Simulation summary

formula & system & method & remark & result \\
\hline
gaseous TaS2 & name: tantalum disulfide & ωB97X-D3(BJ) & - & ZPE correction 0.081 eV \\
TiSi$_2$ (Strukturbericht C54), (113) twin boundary, Al on Ti site & one solute atom per 0.72 nm², with a the shortest axis and c the longest & RPBE & not checked against measurements; the fracture surfaces are metastable & effect of solute on work of separation, per solute atom, Rice-Wang (positive = cohesion-enhancing, negative = embrittling), without solute rearrangement to other surface sites -0.63 eV \\